1. GaSb/In0.1875Ga0.8125Sb on GaSb(001): HSE06 + SOC electron barrier from the first layer into the second -0.0985 eV, hole barrier from the first layer into the second -0.0655 eV, computed first layer's gap 0.589 eV, computed second layer's gap 0.425 eV
2. I4/mcm Mo5Si3(110) on Fm-3m Au(110): r2SCAN+rVV10 work of separation 3.21 J/m², shortest distance across 2.50 Å, contact potential -0.655 eV